Simulation summary

* Sn2GeSi5C4 (space group Pm): rSCAN calculated band gap 0.00 eV
* Ga2PAs (space group R3m), P_i⁰, 32-atom supercell: DFT (PBEsol) largest shift of a host atom 0.921 Å
* MoSeTe (space group Cm), V_Te⁰ (site 4 of 4), 24-atom supercell, referenced to the pure elements: DFT (LDA) (remark: doubtful: it includes the strain energy of another functional's geometry) formation energy 3.14 eV
* ZrSiC2 (space group R3m), As_C (3-fold site), on 1 of 14 sublattice sites: DFT (PBE) calculated widest gap near the Fermi level 1.233 eV, calculated gap between filled and empty levels 0.000 eV
* Cd5Se4Te (space group Cm), Ag substituting for Cd (next to 4 Se), 1 in 15: DFT (r2SCAN) (remark: doubtful: it includes the strain energy of another functional's geometry) substitution energy 1.95 eV
* HfMoN2(11-20) surface (space group P-6m2), d_slab = 7.3 Å: DFT (PBE) (remark: doubtful: it includes the strain energy of another functional's geometry) surface energy 2.18 J/m²
* Sn2SiGe3 (space group P3m1): DFT (r2SCAN) formation energy 0.08 eV per atom
* Hf3ZrN4 (space group I4/mmm), C_i⁰, 32-atom supercell: DFT (PBE) largest shift of a host atom 1.429 Å